DFT results

crystal; space group; case; method; remark; result
cobalt diselenide; -; slab cut parallel to the (001) plane, about 10 Å thick, with tellurium in place of the outermost selenium; MS-B86bl; -; WF 4.91 eV
As4Hg2SiSn; I-4; (100) slab, 9.0 Å thick; HSE06; -; electron affinity 4.13 eV
Ca3Ir4Si4; I-42m; -; r²SCAN; -; D(E) averaged from about 0.4 eV below to about 0.4 eV above EF 0.375 states/eV per atom
CaLa5Mg4; P4/mmm; (110) slab, 11.1 Å thick; r²SCAN+SOC; doubtful: it includes the strain energy of another functional's geometry; surface formation energy 0.79 J/m2
As2AuPdSr; P4/nmm; (100) slab, 8.9 Å thick; HSE06; -; WF 4.09 eV
alpha-cristobalite germanium dioxide; -; (001) slab, 5.4 Å thick; PBEsol; -; electron affinity 5.90 eV
AgCl4Cs2Li; P4mm; -; r²SCAN; -; "R(589 nm) 7.428 %; refractive index at 589 nm 1.749; extinction coefficient at 589 nm 0.000; refractive index at 193 nm 2.152; extinction coefficient at 193 nm 0.162"
F8Ge2Sn; -; neutral fluorine monovacancy (site 1 of 3) in a sheet, 33-atom simulation cell, with respect to the elemental phases; r²SCAN+rVV10; -; formation energy 4.39 eV
Pb3S2Se; Immm; (100) surface, 8.4 Å film; PET-OMat-S (machine-learned potential); -; surface formation energy 0.24 J/m2
Ca2Cl3O2; C2/m; (010) slab, 6.0 Å thick; r²SCAN; -; surface formation energy 0.46 J/m2
C3GeSi; Imm2; carbon-site gallium (next to 3 C), 1 out of 30; GFN1-xTB (tight binding); -; D(E) averaged from about 0.4 eV below to about 0.4 eV above EF 0.090 states/eV per atom
Heusler Fe2MnSi; -; silicon-site chromium, 1 out of 8; r²SCAN+rVV10; doubtful: the run may have ended in a false, metastable or unconverged electronic or spin state; "D(E) averaged from about 0.4 eV below to about 0.4 eV above EF 0.967 states/eV per atom; near-EF spin polarization -6.42 %; total magnetic moment per cell 41.81 μB; maximum local spin moment 2.539 μB"
Ag4O5Te; I4/m; (001) slab, 7.8 Å thick; r²SCAN; -; electron affinity 5.26 eV
AuBi2Te; R-3m; (11-20) slab, 6.3 Å thick; PBEsol; -; surface formation energy 0.48 J/m2
Al2Ru3Ta; P4/mmm; (110) slab, 8.7 Å thick; mBEEF; doubtful; D(E) averaged from about 0.2 eV below to about 0.2 eV above EF 0.660 states/eV per atom
AuOCl; R-3; H substituting for O, 1 in 12; PBEsol; -; "total magnetic moment per cell 1 μB; maximum local spin moment 0.169 μB"